Computed values

Formula & Symmetry & System & Method & Remark & Result \\
\hline
Mo & Im-3m & Zn on Mo's site & GGA-PBEsol & this method missed its lab check & relaxation volume -1.7 Å³; slope of the formation energy with tensile biaxial strain in the (110) plane 32 meV/%; slope of the formation energy with tensile strain under uniaxial stress along [100] 14 meV/% \\
rutile SnO2 & P42/mnm & Ga on Sn's site next to interstitial H, in its lowest form at each charge & DD-r2SCAN & not checked against measurements & relaxation volume (charge +1, Fermi level at the valence band top) -1.0 Å³; relaxation volume (charge +1, Fermi level at the conduction band bottom) 7.6 Å³ \\
ferroelectric orthorhombic HfO2 & - & Mn interstitial, at the energy minimum of the migration path & r²SCAN & depends on the cell's size; not checked against measurements & relaxation volume (charge +3, Fermi level at the valence band top) 15.6 Å³; relaxation volume (charge +3, Fermi level at the conduction band bottom) 20.9 Å³ \\
β-Ga2O3 & No. 12 & Sc-for-Ga substitution, lowest-energy structure taken separately for each charge & r²SCAN & not checked against measurements & relaxation volume (charge 0) 6.1 Å³; slope of the formation energy with tensile biaxial strain in the (001) plane (charge 0) -103 meV/%; slope of the formation energy with tensile strain under uniaxial stress along [100] (charge 0) -24 meV/% \\